{"formula": "amorphous In-Ga oxide (In:Ga = 1:5)", "case": "Ga atom (bonded to 4 O; 2.11 Å from the defect) at an O vacancy with two H 4.0 and 5.8 Å away (charge +2; as one H on metal and a hydroxyl; the missing O was bonded to 3 Ga; the metals nearest to the vacant site are Ga at 2.1 Å, Ga at 2.2 Å, Ga at 2.6 Å, Ga at 2.8 Å and Ga at 3.0 Å)", "xc": "LAK on r2SCAN geometries", "remark": "such values missed their lab check; a learned potential made the glass; includes a lasting rearrangement of the glass; the sign means little, as η is near 1", "nuclear quadrupole coupling constant C_Q of ⁷¹Ga [MHz]": 20.3}
{"formula": "non-crystalline Ga₂O₃", "case": "Ga atom (neighbours O at 1.81, 1.85, 1.91 and 1.92 Å; nearest metal Ga at 2.91 Å; 3.85 Å from the defect) at an O vacancy (charge +2; the missing O was bonded to 3 Ga; nearest metals Ga at 1.9 Å, Ga at 2.4 Å, Ga at 2.7 Å, Ga at 3.0 Å and Ga at 3.2 Å)", "xc": "HSE06 on r2SCAN geometries", "remark": "such values missed their lab check; a learned potential made the glass", "nuclear quadrupole coupling constant C_Q of ⁷¹Ga [MHz]": 27.5, "asymmetry parameter η of the electric field gradient tensor": 0.57}
{"formula": "amorphous ternary oxide containing gallium and zinc in a mole ratio of 1 to 1", "case": "Ga atom (bonded to 4 O; 3.30 Å from the defect) at an O vacancy holding two H (charge 0; as two H on metals; the missing O was bonded to 2 Ga and 1 Zn; nearest metals Ga at 1.8 Å, Ga at 2.1 Å, Zn at 2.1 Å, Ga at 3.5 Å and Zn at 3.7 Å)", "xc": "r²SCAN", "remark": "such values missed their lab check; a learned potential made the glass", "nuclear quadrupole coupling constant C_Q of ⁷¹Ga [MHz]": 23.1, "asymmetry parameter η of the electric field gradient tensor": 0.47}
{"formula": "amorphous ternary oxide containing gallium and zinc in a mole ratio of 5 to 1", "case": "Ga atom (bonded to 6 O; 3.70 Å from the defect) at an O vacancy with one H 2.0 Å away (charge -1; as H on metal; the missing O was bonded to 3 Ga; the metals nearest to the vacant site are Ga at 1.2 Å, Ga at 1.5 Å, Ga at 2.9 Å, Ga at 3.3 Å and Ga at 3.5 Å)", "xc": "HSE06 on r2SCAN geometries", "remark": "such values missed their lab check; a learned potential made the glass; metals trap two of the electrons; includes a lasting rearrangement of the glass", "nuclear quadrupole coupling constant C_Q of ⁷¹Ga [MHz]": -19.2}
{"formula": "amorphous ternary oxide containing indium and gallium in a mole ratio of 1 to 2", "case": "Ga atom (neighbours O at 1.81, 1.84, 1.86 and 1.90 Å; nearest metal In at 2.93 Å; 1.99 Å from the defect) at an O vacancy (charge +2; the missing O was bonded to 1 In and 2 Ga; nearest metals Ga at 1.7 Å, Ga at 2.0 Å, In at 2.5 Å, Ga at 3.0 Å and Ga at 3.0 Å)", "xc": "HSE06 on r2SCAN geometries", "remark": "such values missed their lab check; a learned potential made the glass", "nuclear quadrupole coupling constant C_Q of ⁷¹Ga [MHz]": -14.8, "asymmetry parameter η of the electric field gradient tensor": 0.63}
{"formula": "amorphous ternary oxide containing indium and gallium in a mole ratio of 1 to 1", "case": "Ga atom (bonded to 5 O; 2.61 Å from the defect) at an O vacancy with one H 2.4 Å away (charge -1; as H on metal; the missing O was bonded to 1 In and 2 Ga; the metals nearest to the vacant site are Ga at 1.3 Å, In at 1.9 Å, Ga at 2.2 Å, Ga at 3.6 Å and In at 3.6 Å)", "xc": "r²SCAN", "remark": "such values missed their lab check; a learned potential made the glass; metals trap two of the electrons, and in HSE06 such forms are almost never as stable as charge +1", "nuclear quadrupole coupling constant C_Q of ⁷¹Ga [MHz]": -20.3, "asymmetry parameter η of the electric field gradient tensor": 0.72}
{"formula": "amorphous indium gallium zinc oxide with an atomic ratio of In:Ga:Zn = 1:4:1", "case": "Ga atom (neighbours O at 1.84, 1.86 and 1.94 Å; H at 1.58 Å; nearest metal Ga at 3.09 Å; 1.58 Å from the defect) at an O vacancy holding one H (charge +1; as H on metal; the missing O was bonded to 2 Ga and 1 Zn; nearest metals Ga at 1.7 Å, Ga at 2.2 Å, Zn at 2.7 Å, Ga at 2.9 Å and Ga at 3.5 Å)", "xc": "r²SCAN", "remark": "such values missed their lab check; a learned potential made the glass; the sign means little, as η is near 1", "nuclear quadrupole coupling constant C_Q of ⁷¹Ga [MHz]": -21.0, "asymmetry parameter η of the electric field gradient tensor": 0.94}
{"formula": "amorphous indium gallium zinc oxide with an atomic ratio of In:Ga:Zn = 2:3:1", "case": "Ga atom (bonded to 5 O; 3.81 Å from the defect) at interstitial H (charge -1; as H on metal; nearest metals In at 1.7 Å, Zn at 2.7 Å, Zn at 2.9 Å, Ga at 3.3 Å and Ga at 3.8 Å)", "xc": "r²SCAN", "remark": "such values missed their lab check; a learned potential made the glass; usually not the lowest form at this charge; includes a lasting rearrangement of the glass", "nuclear quadrupole coupling constant C_Q of ⁷¹Ga [MHz]": 6.9, "asymmetry parameter η of the electric field gradient tensor": 0.86}
{"formula": "amorphous Ga-Zn oxide (Ga:Zn = 2:1)", "case": "Ga atom (with a share of the trapped electrons; neighbours O at 1.89, 1.91 and 1.95 Å; nearest metal Ga at 2.47 Å; 4.14 Å from the defect) at interstitial H (charge -1; as a hydroxyl; nearest metals Ga at 2.5 Å, Ga at 2.7 Å, Ga at 3.1 Å, Ga at 3.3 Å and Ga at 3.3 Å)", "xc": "LAK on r2SCAN geometries", "remark": "such values missed their lab check; a learned potential made the glass; metals trap two of the electrons; includes a lasting rearrangement of the glass", "nuclear quadrupole coupling constant C_Q of ⁷¹Ga [MHz]": -28.0, "asymmetry parameter η of the electric field gradient tensor": 0.19}
{"formula": "amorphous indium gallium zinc oxide with an atomic ratio of In:Ga:Zn = 3:2:1", "case": "Ga atom (bonded to 5 O; 3.13 Å from the defect) at interstitial H (charge -1; as H on metal; nearest metals In at 1.8 Å, In at 1.9 Å, Ga at 2.9 Å, Ga at 3.0 Å and Ga at 3.1 Å)", "xc": "r²SCAN", "remark": "such values missed their lab check; a learned potential made the glass; usually not the lowest form at this charge; includes a lasting rearrangement of the glass", "nuclear quadrupole coupling constant C_Q of ⁷¹Ga [MHz]": -8.6, "asymmetry parameter η of the electric field gradient tensor": 0.89}
{"formula": "amorphous Ga-Zn oxide (Ga:Zn = 1:2)", "case": "Ga atom (bonded to 5 O; 3.75 Å from the defect) at an O vacancy (charge 0; the missing O was bonded to 4 Zn; nearest metals Zn at 1.4 Å, Zn at 1.4 Å, Zn at 1.7 Å, Zn at 3.1 Å and Zn at 3.4 Å)", "xc": "LAK on r2SCAN geometries", "remark": "such values missed their lab check; a learned potential made the glass", "nuclear quadrupole coupling constant C_Q of ⁷¹Ga [MHz]": 21.9}